First-principles data

1. Ga4SnSb2S (I-42m): r2SCAN density 5.194 g/cm³, mean distance to the nearest neighbour 2.539 Å, lattice constant a 5.996 Å, lattice constant c 11.97 Å, mean distance from the S site to its 4 nearest neighbours 2.481 Å
2. HfZrTaN3 (C2/c): r2SCAN density 11.98 g/cm³, mean distance to the nearest neighbour 2.228 Å, lattice constant a 5.517 Å, lattice constant b 9.532 Å, lattice constant c 5.504 Å, β of the conventional cell 109.3 °
3. Sr2KTl3O4 (Cm): rVV10 density 6.934 g/cm³, mean distance to the nearest neighbour 2.540 Å, lattice constant a 18.53 Å, lattice constant b 3.685 Å, lattice constant c 6.315 Å, β of the conventional cell 98.01 °
4. HfZrIr2As2 (P-4m2): r2SCAN density 11.70 g/cm³, mean distance to the nearest neighbour 2.644 Å, mean distance from Zr to its 4 nearest neighbours 2.652 Å, mean distance from Hf to its 4 nearest neighbours 2.639 Å
5. Hf2PdSb3 (P-4m2): r2SCAN density 10.37 g/cm³, mean distance to the nearest neighbour 2.900 Å, lattice constant a 3.939 Å, lattice constant c 8.557 Å, mean distance from the Pd site to its 8 nearest neighbours 2.885 Å
6. Tl2SnPbBr6 (R3): r2SCAN density 5.286 g/cm³, mean distance to the nearest neighbour 3.008 Å, lattice constant a 8.167 Å, lattice constant c 19.81 Å, mean distance from the Sn site to its 6 nearest neighbours 2.976 Å
7. AlGaSnI6 (R3): HSE06+D3 density 4.162 g/cm³, mean distance to the nearest neighbour 2.630 Å, lattice constant a 7.477 Å, lattice constant c 24.15 Å, mean distance from Ga to its 4 nearest neighbours 2.610 Å, mean distance from Al to its 4 nearest neighbours 2.529 Å
8. TiMg2 (P6/mmm): r2SCAN density 2.656 g/cm³, mean distance to the nearest neighbour 2.853 Å, lattice constant a 4.861 Å, lattice constant c 2.947 Å, mean distance from the Mg site to its 11 nearest neighbours 3.030 Å
9. Al2HfN2 (R-3m): r2SCAN+D3(BJ) density 7.705 g/cm³, mean distance to the nearest neighbour 2.042 Å, lattice constant a 2.966 Å, lattice constant c 22.10 Å, mean distance from the Al site to its 3 nearest neighbours 1.972 Å
10. Be2SnGeP2As2 (C2): HSE06 density 4.439 g/cm³, mean distance to the nearest neighbour 2.264 Å, lattice constant a 7.620 Å, lattice constant b 10.84 Å, lattice constant c 5.388 Å, β of the conventional cell 135.0 °
11. lithium rhenate(VII) (I-4): PBEsol density 2.810 g/cm³, mean distance to the nearest neighbour 1.774 Å, lattice constant a 5.982 Å, lattice constant c 8.492 Å, mean distance from the Li site to its 4 nearest neighbours 1.931 Å; vs experiment: LiReO4 (phase not stated): density = 4.61 g/cm³
12. Lu2Ga (I4/mmm): r2SCAN density 9.778 g/cm³, mean distance to the nearest neighbour 3.019 Å, lattice constant a 3.336 Å, lattice constant c 12.81 Å, mean distance from the Lu site to its 13 nearest neighbours 3.334 Å
13. YAgSeS (P3m1), 1 + 1 superlattice: r2SCAN density 5.179 g/cm³, mean distance to the nearest neighbour 2.653 Å, lattice constant a 4.093 Å, lattice constant c 6.803 Å, mean distance from S to its 4 nearest neighbours 2.681 Å, mean distance from Se to its 4 nearest neighbours 2.756 Å
14. RbKTl2Au4Te4 (C2/m): r2SCAN density 8.050 g/cm³, mean distance to the nearest neighbour 3.016 Å, lattice constant a 21.27 Å, lattice constant b 4.718 Å, lattice constant c 8.145 Å, β of the conventional cell 112.4 °
15. Rb2Mg2AsSb (P4mm): r2SCAN density 3.668 g/cm³, mean distance to the nearest neighbour 3.082 Å, lattice constant a 4.744 Å, lattice constant c 8.372 Å, mean distance from the Rb site to its 13 nearest neighbours 3.864 Å
16. LiAgRuH6 (P-6m2): r2SCAN density 3.983 g/cm³, mean distance to the nearest neighbour 1.776 Å, lattice constant a 4.696 Å, mean distance from the Ag site to its 6 nearest neighbours 2.587 Å